According to r2SCAN meta-GGA, a (110) slab of lanthanum fluoride molybdate (LaMoO4F) (C2/m, No. 12) (F-terminated, with O beneath, from the bulk band edges) has a valence band maximum below the vacuum level of 8.75 eV.